Ca2Pd7GaP3 (I-4m2, No. 119) by r2SCAN meta-GGA → DOS near EF (about ±0.4 eV) 0.381 states/eV per atom
MgScPd4Sn2 (R-3m, No. 166), neutral magnesium on the scandium site, 32-atom cell, from the pure elements by HSE06 hybrid DFT (remark: doubtful: it includes the strain energy of another functional's geometry) → defect formation enthalpy ΔHf 0.86 eV
IrRh2NiAl4 (R-3m, No. 166), neutral iridium-site vacancy, 32-atom cell, from the pure elements by DFT-LDA (remark: doubtful: it includes the strain energy of another functional's geometry) → defect formation enthalpy ΔHf 2.01 eV
BaSrF2 (R-3m, No. 166), (11-20) face, 11.0 Å film by r²SCAN-L → DOS near EF (about ±0.2 eV) 0.301 states/eV per atom
ZrRh2 (Pnma, No. 62), (100) face, 11.1 Å film by DFT (PBEsol) → vacuum work function 3.97 eV
AgCd2GaSe4 (I-42m, No. 121), arsenic at the selenium position, 1 in 16 by CAM-B3LYP → computed electronic gap between occupied and empty levels 3.032 eV, net spin magnetization integrated over the cell 1 μ_B, largest on-site spin moment 0.338 μ_B
β-aluminum titanate, selenium at the aluminum position, 1 in 12 by HSE06 hybrid DFT → ΔE_sub 9.46 eV
Sr2Au2Al (C2/m, No. 12), neutral aluminum on the gold site (9-fold site), 30-atom cell, from the pure elements by DFT (PBEsol) → defect formation enthalpy ΔHf 1.11 eV
CdGa2GeN4 (I-42m, No. 121) by vdW-DF2 (remark: doubtful) → harmonic average of the effective mass of holes over crystal directions 0.209 m_0
Pd3Ni2 (C2/c, No. 15) by SevenNet-l3i5 (machine-learned potential) → isotropic shear modulus μ (Hill approximation) 42.63 GPa, aggregate Young's modulus Y (VRH) 118.6 GPa, νH 0.391, longitudinal wave velocity of the polycrystalline aggregate 4.763 km/s, vt (polycrystal) 2.016 km/s, Debye temperature derived from elastic moduli 282.7 K
Ga6N5Sb (Pm, No. 6), neutral gallium-site vacancy (site 4 of 6), 24-atom cell by OFR2 → DOS near EF (about ±0.4 eV) 0.300 states/eV per atom
CsLaIn2Br6 (R3), neutral In vacancy (site 1 of 2), 30-atom cell by DFT (PBEsol) → average outward displacement of the defect's nearest neighbors 0.283 Å, maximum atomic displacement in the host lattice 0.334 Å